| crystal | theory | remark | result |
|---|---|---|---|
| bilayer Td-MoTe2 | r2SCAN+rVV10 | this method failed a lab check: work of separation | work of separation 0.33 J/m^2 |
| a-Sc0.5Zr0.5O1.5N0.17 on GaN | r2SCAN with hybrid band edges | a learned potential made the glass; this method failed a lab check: barrier for electrons | conduction band discontinuity (Sc0.5Zr0.5O1.5N0.17 relative to GaN) 1.082 eV |
| Cu3Au(111) on a LiTaO3(10−10) substrate | r2SCAN+rVV10 with HSE06 band edges | - | Schottky barrier Φ_n 1.62 eV |
| Hf3Te2(001) [I4/mmm]/MgO(100) [Fm-3m] junction | r2SCAN+rVV10 | this method failed a lab check: work of separation | work of separation 0.36 J/m^2 |
| 4H-SiC(000-1)–ZrIr2 interface | r2SCAN with HSE06 band edges | this method failed its lab check | Schottky barrier Φ_n 1.21 eV; Schottky barrier Φ_p 1.93 eV |
| R-3m LaCuO2(01-12) on R-3m AgScO2(11-20) | r2SCAN+rVV10 with HSE06 band edges | - | valence band step from AgScO2 to LaCuO2 0.09 eV; conduction band step from AgScO2 to LaCuO2 0.39 eV |
| ZnSe(001)–HfPd3 interface | r2SCAN | - | interfacial energy 1.04 J/m^2 |
| film of largely disordered Ba on a-HfO2, with 4.5 O/nm² at the interface | r2SCAN with HSE06 band edges | a learned potential made the glass; doubtful | Schottky barrier Φ_p 4.671 eV |